Simulation summary

oxygen interstitial near the heterointerface of an amorphous HfO2 film on amorphous Al2O3, at a depth of 5.8 Å in amorphous HfO2 from interface 1, bonded to 3 Hf + 1 O for q = +2 and to 4 Hf for q = -2 / DFT-r2SCAN (remark: one site in one model; the glass itself may hold the carrier; includes a wider rearrangement of the stack; the defect moves or rebonds away from this site; not converged with the cell's size; its depth differs with its charge; the same calculation in HSE06 missed its lab check) / 0/-2 trap level above the valence band edge of amorphous HfO2 0.48 eV